DFT results

Q: What does optB88-vdW//r2SCAN+rVV10 give for the reaction C2H3O2* + HCl → AcOH + Cl* at a full inhibitor layer of acetic acid (bound by AcOH + OH* → C2H3O2* + H2O; 0.7 per nm²) on SiOCH, modeled as methylated amorphous SiO2 with 2.8 Si-CH3 and 1.4 OH per nm² (1.45 nm² cell) (remark: r2SCAN+rVV10 missed its lab check on layers' densities and losses; one patch of a glass that a learned potential made; the slab may have a lower form)?
A: The reaction energy (from the separated reactants to the adsorbed products) is -0.42 eV, the reaction energy (from the separated reactants to the separated products) is 0.11 eV and the desorption energy of the gaseous product is 0.53 eV.

Q: What does transition-state theory on rev-vdW-DF2//r2SCAN+rVV10 give for bis(ethylcyclopentadienyl)ruthenium adsorbed on a full inhibitor layer of (dimethylamino)trimethylsilane (bound by SiMe3(NMe2) → SiC5H14N* + ½ H2; 2.0 per nm²) on bare Rh(111) (0.99 nm² cell) (remark: not checked against measurements; crowded by its periodic images; its electronic state is in doubt; r2SCAN+rVV10's magnetism here may be an artefact; with estimated vibrations)?
A: The Arrhenius activation energy of molecular desorption (250 °C) is 0.85 eV, the log10 of the rate constant of molecular desorption in s⁻¹ (150 °C) is 8.1, the log10 of the rate constant of molecular desorption in s⁻¹ (250 °C) is 10.1 and the log10 of the rate constant of molecular desorption in s⁻¹ (350 °C) is 11.4.

Q: What does r2SCAN+rVV10 give for H2 adsorbed on amorphous TiO2 with 4.1 OH per nm², carrying the product of O-H* + Ru(acac)3 → O-Ru(acac)2* + Hacac (1.46 nm² cell) (remark: not checked against measurements; one patch of a glass that a learned potential made; the precursor's own reaction is doubtful)?
A: The molecular adsorption energy (negative if bound) is -0.14 eV.

Task: estimate the rev-vdW-DF2//r2SCAN+rVV10 result for the reaction C8H17S* + H2 → OctSH + H* at a full inhibitor layer of 1-octanethiol (bound by OctSH → C8H17S* + ½ H2; 5.9 per nm²) on pristine Mo(110) (1.54 nm² cell) (remark: r2SCAN+rVV10 missed its lab check on layers' densities and losses).
Answer: reaction energy (from the separated reactants to the adsorbed products) 0.23 eV, reaction energy (from the separated reactants to the separated products) 2.64 eV and desorption energy of the gaseous product 2.41 eV

Q: What does transition-state theory on r2SCAN+rVV10 give for the reaction [I]* + Ru(EtCp)2 → EtCp* + [I]Ru(EtCp)* (Ru(EtCp)2 = bis(ethylcyclopentadienyl)ruthenium) at a full inhibitor layer of iodoethane (bound by EtI → C2H5* + I*; 1.7 per nm²), less one molecule per cell, on clean (100) surface of TiN (1.78 nm² cell, gas at 10 Pa) (remark: not checked against measurements; the product can fall back, so it assumes a further step that takes 1 s; with estimated vibrations)?
A: The log10 of the net rate per site in s⁻¹, ignoring competing reactions (150 °C) is -12.9, the log10 of the net rate per site in s⁻¹, ignoring competing reactions (250 °C) is -10.9 and the log10 of the net rate per site in s⁻¹, ignoring competing reactions (350 °C) is -11.2.

Q: What does r2SCAN+rVV10 give for tetrakis(ethylmethylamido)hafnium adsorbed on adsorbate-free (010) face of NiSi (Miller indices referred to the Pnma cell with b shortest) (2.26 nm² cell) (remark: not checked against measurements; the slab has a lower form)?
A: The molecular adsorption energy (negative if bound) is -3.21 eV.

Task: estimate the r2SCAN+rVV10 result for bis(ethylcyclopentadienyl)ruthenium adsorbed on a full inhibitor layer of (tert-butyl)(dimethylamino)dimethylsilane (bound by SiMe2(tBu)(NMe2) → SiC8H20N* + ½ H2; 1.9 per nm²) on pristine Ru(0001) (1.57 nm² cell).
Answer: shortest distance from the molecule's H to an inhibitor's H 2.04 Å, height of the precursor's Ru above the undisturbed layer's top heavy atom 1.0 Å and net Bader charge of the adsorbed molecule 0.00 e

Q: What does transition-state theory on rev-vdW-DF2//r2SCAN+rVV10 give for the reaction Mo(NMe2)3* + H2 → MoH(NMe2)2* + HNMe2 on amorphous MoO3 with 4.1 OH per nm² (a model of molybdenum's native oxide), carrying the product of O-H* + Mo(NMe2)4 → O-Mo(NMe2)3* + HNMe2 (1.46 nm² cell, gas at 10 Pa) (remark: not checked against measurements; a spin crossing wasn't calculated; its electronic state is in doubt; one patch of a glass that a learned potential made; the precursor's own reaction is doubtful)?
A: The log10 of the reverse rate constant in s⁻¹ (250 °C) is 5.1 and the log10 of the reaction probability per collision (250 °C) is -11.9.

Task: estimate the r2SCAN+rVV10 result for the reaction Ru(tmm)(CO)3 → Ru(tmm)(CO)2* + CO (Ru(tmm)(CO)3 = tricarbonyl(trimethylenemethane)ruthenium) at a full inhibitor layer of (dimethylamino)trimethylsilane (bound by SiMe3(NMe2) + H* → SiC3H9* + C2H7N; 3.1 per nm²), less one molecule per cell, on hydroxylated m-HfO2(-111) (2.3 terminal OH/nm², 2.3 bridging OH/nm²) (1.31 nm² cell) (remark: the reference layer relaxed to a lower form).
Answer: reacting Ru-O distance at the transition state 2.61 Å and reacting Ru-C distance at the transition state 2.73 Å

Q: What does r2SCAN+rVV10 give for the reaction C2H5S* + H2 → EtSH + H* at a full inhibitor layer of ethanethiol (bound by EtSH → C2H5S* + ½ H2; 6.1 per nm²) on pristine W(110) (1.48 nm² cell) (remark: an unconfirmed saddle; the saddle covers only an earlier part of the step)?
A: The lower bound on the transition state's imaginary frequency is 353 cm-1 and the zero-point correction to the transition-state energy (relative to the separated reactants) is 0.12 eV.

Q: What does transition-state theory on rev-vdW-DF2//r2SCAN+rVV10 give for H2 adsorbed on hydroxylated monoclinic ZrO2(-111), with 4.5 bridging OH per nm², carrying the product of Ru(chd)(CO)3 → Ru(chd)(CO)2* + CO (1.33 nm² cell, gas at 10 Pa) (remark: not checked against measurements)?
A: The log10 of the equilibrium fractional coverage by the intact molecule, ignoring reactions (250 °C) is -7.9.

Q: What does transition-state theory on rev-vdW-DF2//r2SCAN+rVV10 give for tricarbonyl(trimethylenemethane)ruthenium adsorbed on a full inhibitor layer of aniline (bound by aniline + OH* → C6H6N* + H2O; 3.3 per nm²), less one molecule per cell, on OH-terminated hexagonal La2O3(0001) at a coverage of 10.0 OH nm⁻² (1.20 nm² cell, gas at 10 Pa) (remark: not checked against measurements; the slab has a lower form; the surface has many forms, and lower ones may exist; with estimated vibrations)?
A: The log10 of the equilibrium fractional coverage by the intact molecule, ignoring reactions (250 °C) is -8.4.

Q: What does transition-state theory on optB88-vdW//r2SCAN+rVV10 give for bis(acetylacetonato)dioxomolybdenum adsorbed on bare cubic TaN(100), distorted (1.54 nm² cell, gas at 10 Pa) (remark: not checked against measurements; a structure isn't fully relaxed; crowded by its periodic images; its electronic state is in doubt; the adsorbed molecule has a nearly broken bond; the ideal slab's distortion is peculiar to this cell)?
A: The log10 of the equilibrium fractional coverage by the intact molecule, ignoring reactions (250 °C) is 0.0.

Task: estimate the transition-state theory on optB88-vdW//r2SCAN+rVV10 result for the reaction Ru(tmm)(CO)3 → C7H5O3Ru* + H* (by C-H scission; Ru(tmm)(CO)3 = tricarbonyl(trimethylenemethane)ruthenium) at a full inhibitor layer of aniline (bound by aniline → aniline*; 1.3 per nm²), less one molecule per cell, on pristine Ir(111) (1.59 nm² cell, gas at 10 Pa) (remark: not checked against measurements; with estimated vibrations).
Answer: Arrhenius activation energy of the reaction from the adsorbed state (250 °C) 0.09 eV, log10 of the rate constant of the reaction from the adsorbed state in s⁻¹ (250 °C) 12.2, log10 of the reverse rate constant in s⁻¹ (250 °C) 9.3 and log10 of the reaction probability per collision (250 °C) 0.0

Q: What does r2SCAN+rVV10 give for the reaction Ru(dmbd)(CO)3 → Ru(dmbd)(CO)2* + CO (Ru(dmbd)(CO)3 = tricarbonyl(2,3-dimethylbutadiene)ruthenium) on hydroxylated (0001) face of hexagonal wurtzite ZnO with OH in bridging positions at 5.6 groups per nm² (1.08 nm² cell) (remark: the polar slab has an unscreened field)?
A: The Ru-O distance at the transition state (a bond that the reaction forms) is 2.42 Å, the Ru-C distance at the transition state (a bond that the reaction breaks) is 2.54 Å and the lower bound on the transition state's imaginary frequency is 41 cm-1.

Q: What does transition-state theory on rev-vdW-DF2//r2SCAN+rVV10 give for the reaction N-H* + HfCp(NMe2)3 → N-Hf(C5H5)(NMe2)2* + HNMe2 (HfCp(NMe2)3 = (cyclopentadienyl)tris(dimethylamido)hafnium) at a full inhibitor layer of octylphosphonic acid (bound by OctPO3H2 + NH2* → PC8H18O3* + NH3; 4.3 per nm²), less one molecule per cell, on NH2/NH-terminated amorphous Si3N4 (4.3 NH2/nm², 4.3 NH/nm²) (1.16 nm² cell, gas at 10 Pa) (remark: not checked against measurements; from a constrained structure, not a true saddle; its edge-sharing tetrahedra may be unusually reactive; one patch of a glass that a learned potential made; the final products' energy is unknown; the reference layer relaxed to a lower form; the slab has a lower form; with estimated vibrations)?
A: The log10 of the net rate per site in s⁻¹, ignoring competing reactions (150 °C) is -76.9, the log10 of the net rate per site in s⁻¹, ignoring competing reactions (250 °C) is -63.0 and the log10 of the net rate per site in s⁻¹, ignoring competing reactions (350 °C) is -53.6.